Calculations on the reaction H2* + Cl* → HCl* + H* on Si-terminated CoSi2(111) precovered with 9.9 Cl per nm² (1.12 nm² cell) with rev-vdW-DF2 (remark: this method missed its lab check on clean surfaces' barriers; the surface itself rearranges; the layer rearranges into a lower form than its reference; the layer has a lower arrangement that the search missed; the barrier may be too high, as the path starts above the reactants' lowest state; may include a further rebuilding of the surface) yield an E_act vs. separately adsorbed reactants of 2.26 eV and an ETS − E(separately adsorbed products) of 2.37 eV.

With r²SCAN+rVV10, we obtain for a Pca2_1 Hf0.5Zr0.5O2(001) ferroelectric capacitor with Si-terminated CoSi2(001) electrodes under short-circuit boundary conditions (8 cation planes thick, ordered alloy, fluorite-type CoSi2 strained to fit the film, abrupt single-domain model, polarization counted from cubic fluorite, with 1/2 O added and 1/2 H added for each outermost cation at its top interface) (remark: not checked against measurements; the electrode is strained by up to 5.1%; an electrode reconstructed; electrons in the film probably pin an interface's barrier) a ΦBn(P↑) − ΦBn(P↓), averaged over both interfaces of -1.13 eV.

With r²SCAN, we obtain for F on O's site in amorphous Ga-Zn oxide (Ga:Zn = 1:1) (at an O site originally bonded to Ga at 1.83 Å, Ga at 1.84 Å, Zn at 1.98 Å) (remark: a learned potential made the glass; not checked against measurements; one site in one model; one of its charges may have a lower form; includes a lasting rearrangement of the glass) an E_CBM - E(1+/1-) of -0.42 eV.

With r²SCAN+rVV10, we obtain for a bilayer of GaSe-type GaInS2 (S-Ga-In-S from the bottom) on SnS2 with its upper layer shifted 7/12 of the cell's long diagonal from AbC CaaC stacking (sites lettered from the bottom, anions in capitals, strained to a common lattice, AbC AbbA is at 1/3) (remark: not checked against measurements) an energy relative to AbC AbbA stacking of 7.68 meV per unit cell, a perpendicular distance between facing atomic planes of neighbouring layers of 3.171 angstrom and a potential step ΔV (upper minus lower vacuum) of -397.5 mV.

Calculations on extra O atom at an interstitial site near the amorphous HfO2/amorphous InGa3Zn2O8 interface (1.0 Å into the amorphous InGa3Zn2O8 from interface 2, bonded to 1 Hf + 1 In + 2 O at charge +2, bonded to 2 Hf + 1 In at charge -2) with TASK (remark: one site in one model; not converged with the cell's size; the same calculation in HSE06 missed its lab check) yield an effective correlation energy U (negative for negative-U behavior), charge state +1 of 1.31 eV.

Calculations on the aqueous cleavage of the Si-C bond of Si(OH)3-CH2F (a cluster model of a low-k film, as made or after a plasma) by acid hydrolysis with H3O⁺ (3 further explicit waters, etchant at 1 mol/L, associative path) with ωB97M-V/SMD//B3LYP-D4 (remark: this method missed its lab check; probably too high, as the hydronium must stay beside the bond) yield a ΔG‡ component at 25 °C from the electronic energy in vacuum of 105.5 kJ/mol, a continuum solvation term of the activation Gibbs energy ΔG‡ at 25 °C of 30.0 kJ/mol, a vibrational zero-point term in the activation Gibbs energy at T = 25 °C of 1.4 kJ/mol, a thermal enthalpy contribution to the Gibbs free energy of activation at 25 °C of -2.3 kJ/mol and a -TΔS term in the Gibbs free energy barrier at 25 °C of 56.3 kJ/mol.

Calculations on the reaction Cu(Me-amd)* → Cu* + Me-amd* on Al-terminated θ-CuAl2(001) precovered with 6.8 CH3 per nm² (1.46 nm² cell, Me-amd: N,N'-dimethylacetamidinate) with RPBE//rev-vdW-DF2 (remark: the saddle has no imaginary mode on a rigid slab; the surface itself rearranges; the layer rearranges into a higher form than its reference, and a lower one may exist; the clean surface was searched harder than the layer) yield a difference in gas-referenced transition-state energy between the covered and clean surfaces (covered − clean) of 2.10 eV.

With rev-vdW-DF2//r²SCAN+rVV10, we obtain for the reaction ZrH* + F* + H2(g) → ZrH2* + HF(g) at a top Zr atom (originally bonded to 6 F) on amorphous-phase ZrF4 (1.39 nm² cell) (remark: not checked against measurements; one site of one small amorphous model) a reaction energy of the ligand's uptake of 2.11 eV.

Calculations on an O atom (bonded to 4 In; 3.26 Å from the defect) at an O vacancy holding two H (charge 0; as two H on metals; the missing O was bonded to 4 In; nearest metals In at 2.1 Å, In at 2.2 Å, In at 2.4 Å, In at 2.6 Å and In at 3.8 Å) in a-In–Ga–Zn–O with cation ratio In:Ga:Zn = 3:1:1 with r²SCAN (remark: not checked against measurements; a learned potential made the glass; the structure isn't a minimum in HSE06; with the core hole its sign may differ) yield an O 1s binding energy shift in the initial-state approximation, relative to the O mean in the pristine film of 0.38 eV and a defect-induced initial-state shift in the O 1s binding energy of the same atom of -0.04 eV.

Calculations on the reaction Hf(N(CH3)2)3Cp(NH)* + H* → Hf(N(CH3)2)2Cp(NH)* + HN(CH3)2* on Hf/N-terminated HfN(100) with optB88-vdW//rev-vdW-DF2 (remark: the same calculation in rev-vdW-DF2 missed its lab check; a much lower path may exist; only an estimate, as no saddle converged) yield an E_act vs. separately adsorbed reactants of 1.98 eV.

With ωB97X-D3(BJ), we obtain for the gas-phase silylation Ti(CH3)2Cp2 + SiH4 → Ti(SiH3)(CH3)2Cp + CpH an entropy of reaction at 298 K and 1 bar of 86.1 J/(mol K) and a zero-point energy correction to the reaction enthalpy of -9.9 kJ/mol.

With HSE06-D3(BJ)//r²SCAN+rVV10, we obtain for a neutral Sb atom on N's site in clean GaN(000-1)-2×2 with Ga adatoms (1.05 nm² cell) (remark: r2SCAN+rVV10 missed its lab check) a ΔE(5 → 1, adatom-bearing site) for segregation between atomic layers (negative if favourable) of -4.66 eV, a segregation energy to a threefold site of the outermost atomic layer from the fifth (negative values favor segregation) of -4.12 eV and a ΔE_seg from the 5th to the 3rd atomic layer (negative favours segregation) of -2.40 eV.

With r²SCAN, we obtain for Co substituting for Al at the Σ9 (221)[1-10] symmetric tilt grain boundary in CsCl-type RuAl (1.25 solute atoms per nm²) (remark: the functionals differ on the solute's moment) a m_Co, magnetic moment of the Co solute of 1.88 μB.

Calculations on the gas-phase reaction Hf(CH3O)(MeCp)2(CH3) + cyclo[CH2SiH2CH2SiH2] → Hf(CH2SiH2CH2SiH2(cyclo[CHCHCHCHC(CH3)]))(CH3O)(MeCp)(CH3) (second reactant: a molecular model of a carbosilane ring of two Si; surface modeled: a low-k organosilicate) with transition-state theory with Eckart tunneling on ωB97M-V//ωB97X-D3(BJ) (remark: not checked against measurements; another of the model's groups binds in the highest saddle, which may lie too low) yield a log10 of the per-collision reaction probability at 100 °C in the high-pressure limit of -35.3, a log10 of the per-collision reaction probability at 200 °C in the high-pressure limit of -29.3, a log10 of the per-collision reaction probability at 300 °C in the high-pressure limit of -25.3 and a log10 of the per-collision reaction probability at 400 °C in the high-pressure limit of -22.5.

With ωB97M-V/C-PCM//B3LYP-D4, we obtain for the aqueous cleavage of the Si-N bond of SiF3-N(CH3)2 (a cluster model of SiCN) by HF with H3O⁺ (3 further explicit waters, etchant at 1 mol/L, its parts already together, associative path) (remark: this method missed its lab check; ωB97M-V's Si-N barriers are far below those from measured etch rates) a Gibbs free energy barrier at 25 °C (largest rise from the reactants or any preceding minimum) of 77.0 kJ/mol and a decadic logarithm of the Eyring–Polanyi rate per bond in s⁻¹ at 25 °C with the pre-formed etchant complex at 1 mol dm⁻³ of -0.7.

With LAK on r²SCAN geometries, we obtain for an O atom (bonded to 2 Ga and 1 Zn; 1.81 Å from the defect) at interstitial H (charge -1; as a hydroxyl; nearest metals Ga at 2.3 Å, Zn at 2.4 Å, Ga at 2.6 Å, Ga at 3.1 Å and Zn at 3.2 Å) in amorphous gallium zinc oxide with an atomic Ga:Zn ratio of 5:1 (remark: such values missed their lab check; a learned potential made the glass; metals trap two of the electrons) a ¹⁷O NMR quadrupolar coupling parameter C_Q of 3.74 MHz.

Calculations on a missing Si atom near the SiO2/4H-SiC(11-20) interface (2.3 Å into the 4H-SiC from interface 1, at a site bonded to 4 C) with HSE06 (remark: one site in one model) yield a net spin polarization N↑ − N↓ in charge state -2 of 2 μB, a shortest C–C internuclear distance across the vacancy with defect charge q = -2 of 3.22 angstrom and a largest Hirshfeld atomic magnetic moment, on C, in charge state -2 of 0.58 μB.

With transition-state theory on r²SCAN+rVV10, we obtain for a single Cr adatom on Nb(110) (remark: this method missed its lab check on barriers) a surface-diffusion hop rate per path, lowest-barrier direction, 25 °C of 7.1e+08 s⁻¹, a surface-diffusion hop rate per path, lowest-barrier direction, 100 °C of 3.4e+09 s⁻¹, a surface-diffusion hop rate per path, lowest-barrier direction, 250 °C of 2e+10 s⁻¹ and a surface-diffusion hop rate per path, lowest-barrier direction, 400 °C of 5.4e+10 s⁻¹.

Calculations on the Rh interstitial in baddeleyite-type HfO2 (in its lowest form at each charge) with HSE06 (remark: the supercell may bias an open shell's anisotropy; not checked against measurements) yield a sensitivity of the defect formation energy to biaxial tensile strain in the (001) plane, charge state +2, electron chemical potential at the VBM of -131 meV/% and a strain coefficient of the formation energy for uniaxial stress along [100], tension positive, charge state q = +2, EF = VBM of -22 meV/%.

With PBEsol, we obtain for rock-salt MgO with 2 Al for Mg and 2 Li for Mg in 16 formula units (lowest arrangement found, stress-free, space group P4/mmm) (remark: not checked against measurements) a lowest Γ-point optical phonon frequency (32-atom cell, no LO-TO splitting) of 186 cm⁻¹ and a highest Γ-point optical phonon frequency (32-atom cell, without LO-TO splitting) of 623 cm⁻¹.

With r²SCAN+rVV10, we obtain for La-substituted Pbca ZrO2 (antipolar orthorhombic), La/(all cations) = 6.25%, compensating O vacancy site fraction = 1.56% (clamped to the polar phase's (001) plane at 0% biaxial strain, in its own lowest orientation, one quasi-random Zr30La2O63 cell) a crystal volume per cation-sublattice site of 34.47 Å3 and an average biaxial film stress σf (compressive negative) of 1.5 GPa.

With LAK on r²SCAN geometries, we obtain for I-doped ZnTe (F-43m, 6.25% of Te sites substituted, 1.1×10²¹ cm⁻³) (periodic array of neutral dopants, at the undoped r2SCAN+rVV10 lattice, no spin-orbit coupling) (remark: the same calculation in HSE06 missed its lab check) a theoretical ΔEg on doping (host-like band edges) of -0.005 eV.

With r²SCAN+rVV10//rev-vdW-DF2, we obtain for the dissociation of adsorbed SiH3Cl into adsorbed SiH3 and Cl on I-covered, Si-terminated tetragonal MoSi2(112) (5.6 I nm⁻²) (1.24 nm² cell) (remark: the same calculation in rev-vdW-DF2 missed its lab check on clean surfaces' barriers; the barrier may be too high, as the path starts above the reactants' lowest state; the surface itself rearranges; the layer rearranges into a higher form than its reference, and a lower one may exist; the search may have missed a lower arrangement of the layer) an Ea,app (from the gas-phase reactant) of 1.35 eV.

With DD-RSH-CAM, we obtain for Pt incorporated on the Sb sublattice in Bi1 Sb1 Te3 (space group #10) (an ordered alloy) (remark: an unsure finite-size correction; spin-orbit coupling matters here, and is left out; less sure for a partly filled d or f shell; this method missed its lab check) an E(1+/1-) - E_VBM of 0.18 eV and an E_CBM - E(1+/1-) of 0.29 eV.